DFT results

At the r2SCAN+rVV10 level, an F atom (bonded to Hf of the surface) of reacted F2 (split into 2 × F (on Hf)) on amorphous HfO2 with a surface fluorine density of 6.7 nm⁻² (coverage 0.84 per nm²) (remark: one small patch, and a learned potential made the glass; the surface is metastable, as it has a lower form; other products may be lower) shows a length of the F-Hf bond to the substrate of 1.92 Å and a vertical offset Δz from the highest non-H atom of the pre-adsorption surface of -1.5 Å.